Calculated properties

Crystal	Space group	System	Functional	Calculated band gap [eV]
BaSb₂O₆	P3̄1m, no. 162	start: r²SCAN	GW (G0W0@r2SCAN)	5.66
W₄ReSi₂B	I4/mcm, no. 140	-	r²SCAN	0.00
TaOsSn	F4̄3m, no. 216	-	GGA-PBE	0.00
CsRbGeF₆	F4̄3m, no. 216	-	HSE	8.59
NaCdOF	P4/nmm	-	HSE	1.78
NbSe₂Cl₂	P1̄, no. 2	-	HSE	1.74
BaZn₂Sb₂	P3̄m1, no. 164	-	HSE	0.20
(C₃N₃Cl₃)(Cl₂)₃	R3, no. 146	-	PBE+D3	2.86